Computed values

ωB97M-V//r2SCAN+rVV10 gives (2,4-dimethylpentadienyl)(ethylcyclopentadienyl)ruthenium adsorbed on a full inhibitor layer of trimethoxy(propyl)silane (bound by Si(nPr)(OMe)3 + H* → SiC5H13O2* + CH4O; 2.8 per nm²), less one molecule per cell, on amorphous SiO₂ surface bearing 4.1 OH groups per nm² (slab cell with a surface area of 1.45 nm²) (remark: not checked against measurements; one patch of a glass that a learned potential made; the slab has a lower form) an energy change on adsorption of the intact molecule (negative if bound) of -1.06 eV.